First-principles data

LDA gives In₃BP₃Sb [P3m1, trigonal] (at the lattice parameters of Ga₃BP₃Sb) a density of states within about 0.2 eV of the Fermi level of 0.213 states/eV per atom.
r2SCAN predicts that Sc3GaAl3Ge2 [P-62m] has a density of states within about 0.2 eV of the Fermi level of 0.402 states/eV per atom.
r2SCAN gives Ta₂VMnCo₂ [C2/m, monoclinic] (remark: doubtful) a density of states within about 0.2 eV of the Fermi level of 0.880 states/eV per atom, a spin polarisation near the Fermi level of -1.44 % and a largest spin moment on one atom of 2.312 μB.
sX-LDA predicts that Ba2NiAgAs2 [P-6m2] has a density of states within about 0.2 eV of the Fermi level of 0.205 states/eV per atom.
AM05 predicts that TiAgB [Cmcm] (+1.2% biaxial strain in the (100) plane) has a density of states within about 0.2 eV of the Fermi level of 0.444 states/eV per atom.
TM gives ZrNbAs [I4/mmm, tetragonal] (-1.6% biaxial strain parallel to (001)) a density of states within about 0.2 eV of the Fermi level of 0.524 states/eV per atom and a mean in-plane stress, positive in tension of -4.846 GPa.
r2SCAN predicts that BaNi₃O₄ [Cmmm, orthorhombic] (at the lattice parameters of BaCu₃O₄) (remark: doubtful: the run may have ended in a false, metastable or unconverged electronic or spin state) has a density of states within about 0.2 eV of the Fermi level of 0.466 states/eV per atom and a spin polarisation near the Fermi level of -99.69 %.
SOGGA predicts that Au3Al [Imm2] has a density of states within about 0.2 eV of the Fermi level of 0.285 states/eV per atom and a mean Fermi velocity of 9.884 10⁵ m/s.
HSE06 predicts that CoAgTe₄ [P2/m, monoclinic] (at p = 1.5 GPa) has a density of states within about 0.2 eV of the Fermi level of 0.282 states/eV per atom.
HSE06 gives SrBiAs [Cmcm, orthorhombic] a density of states within about 0.2 eV of the Fermi level of 0.300 states/eV per atom.
BEEF-vdW gives Sc₃S₄ [I4/mmm, tetragonal] (-0.8% biaxial strain parallel to (100)) a density of states within about 0.2 eV of the Fermi level of 0.297 states/eV per atom, an energy relative to the unstrained cell of 1.754 meV/atom and a mean in-plane stress, positive in tension of -1.686 GPa.
HSE06 gives Pt₂CuB [P3̄m1, trigonal] a density of states within about 0.2 eV of the Fermi level of 0.129 states/eV per atom.
HISS+SOC predicts that TiRu₂ [Fd3̄m, cubic] has a density of states within about 0.2 eV of the Fermi level of 0.787 states/eV per atom, a shear modulus (Hill average) of 34.89 GPa, a Young's modulus (Hill average) of 100.2 GPa, an elastic constant C11 of 298.3 GPa, an elastic constant C12 of 245.5 GPa and an elastic constant C44 of 42.05 GPa.
AM05 predicts that AlLa₂ [P4/mmm, tetragonal] (at the lattice parameters of MgLa₂) has a density of states within about 0.2 eV of the Fermi level of 1.122 states/eV per atom.
LDA gives ordered In₂S₀.₅Se₀.₅ [C2/m, monoclinic] (+2% biaxial strain parallel to (001)) a density of states within about 0.2 eV of the Fermi level of 0.289 states/eV per atom.
PBEsol predicts that CaP2 [P21/m] (on the lattice of CaAs2) has a density of states within about 0.2 eV of the Fermi level of 0.241 states/eV per atom.